Simulation summary

Compound; Space group; Case; Method; Remark; Result
NaHF2(001) surface; Pnnm; 6.9 Å film; SevenNet-0 (machine-learned potential); -; γ_surf 0.28 J/m2
Sr2ZnAsBi; P-1; Cs substituting for Sr (3-fold site), 1 in 12; r²SCAN+SOC; doubtful: it includes the strain energy of another functional's geometry; energy of substitution 2.34 eV
ThOHCl; R-3m; sheet, 3 layers; r²SCAN; -; E_vac − E_CBM 3.82 eV
Ba2Sn3O8; C2/m; -; r²SCAN; -; "strong optical absorption onset E_onset at 10 μm⁻¹ 4.492 eV; R at 589 nm 10.16 %; optical constant n at 589 nm 1.936; extinction coefficient k at 589 nm 0.000; optical constant n at 193 nm 2.306; extinction coefficient k at 193 nm 0.462"
Ti2ZnN MAX phase; -; mercury replacing zinc (Hg_Zn), 12.5% Hg; mBEEF; -; density of states within about 0.4 eV of the Fermi energy 0.494 states/eV per atom
TiCoNi2Si2; P21/m; (001) surface, 13.9 Å film; HISS; -; density of states within about 0.2 eV of the Fermi energy 0.372 states/eV per atom
NaCu3ZrTe2S2; Cmm2; -; PBEsol; -; "aggregate shear-wave velocity V_S 2.076 km s⁻¹; Debye temperature Θ_D from the average sound velocity 243.9 K"
ScMo3Fe8; P3m1; neutral molybdenum-site vacancy (V_Mo) (next to 12 Fe, 3 Mo and 1 Sc), 36-atom cell, from the pure elements; PET-OMat-S (machine-learned potential); -; formation enthalpy 2.81 eV
ordered MoS0.5SeTe0.5; Cm; free-standing 2D crystal, 1 layer; PBEsol; doubtful; ionization potential (IP) 5.40 eV
Hf2NbCr2C5; R3m; neutral niobium-site vacancy (V_Nb), 40-atom cell; r²SCAN; doubtful: the cells may differ in a second way, such as a distortion that only some of them made, so their differences needn't come from the stated change; M_tot per cell 12.57 μ_B
In2NP; Cm; silicon replacing phosphorus (Si_P) (site 3 of 3), 1 in 9; r²SCAN+D3(BJ)-ATM; -; energy of substitution 2.03 eV
TaMnGe; P-62m; zirconium replacing tantalum (Zr_Ta), 1 in 9; PBEsol; doubtful; energy of substitution -1.35 eV
FeGe2; -; thin (100)-oriented layer, about 9 Å thick, with Si for the outermost Ge; HSE06; -; magnetic moment per atom 0.70 μ_B/atom
IrCo(11-20) surface; P-6m2; 5.3 Å film; r²SCAN; -; γ_surf 2.80 J/m2
VPt14Zn; P4/mmm; neutral O interstitial, 32-atom cell; r²SCAN; -; density of states within about 0.4 eV of the Fermi energy 0.956 states/eV per atom
Hf2SnSe6; C2/m; neutral Se vacancy (next to 3 Hf), 27-atom cell, from the pure elements; LDA; doubtful: it includes the strain energy of another functional's geometry; formation enthalpy 2.14 eV
SnSb2Te4; R-3m; vanadium replacing antimony, 1 in 8; HSE06; -; "calculated largest energy gap near the Fermi level 0.433 eV; calculated HOMO-LUMO gap 0.000 eV; largest local spin magnetic moment μ_spin 2.715 μ_B"
Ru5Ni(10-10) surface; R32; 8.0 Å film; r²SCAN; -; calculated bandgap energy 0.00 eV
WAgCu; -; thin (100)-oriented layer, about 11 Å thick, with Ni for the outermost Ag; BEEF-vdW; -; work function 4.72 eV
ordered Ta2.5Nb1.5CN; P3m1; neutral carbon-site vacancy (V_C) (site 2 of 2), 48-atom cell, from the pure elements; rMS-RPBEl; doubtful: it includes the strain energy of another functional's geometry; formation enthalpy 2.85 eV
Hf3TiSe8; P2/m; -; rVV10; -; formation energy from the elements -1.22 eV/atom
Au4Al3; I4/mmm; -; PBEsol; -; density of states within about 0.2 eV of the Fermi energy 0.131 states/eV per atom
Hf2NiZnN; P4/nmm; -; PBEsol; -; "single-crystal elastic constant C33 288.0 GPa; single-crystal elastic constant C44 107.2 GPa; isotropic Poisson ratio (VRH) 0.306; polycrystalline P-wave velocity 4.966 km s⁻¹; aggregate shear-wave velocity V_S 2.624 km s⁻¹; Debye temperature Θ_D from the average sound velocity 366.3 K"
Mg3Y4Ru2; P2/m; (110) surface, 3.4 Å film; r²SCAN; -; "mean distance to the closest neighbouring atom 2.581 Å; film thickness t from the outermost nuclear positions 4.337 Å; minimum atomic pair distance r_min 2.322 Å"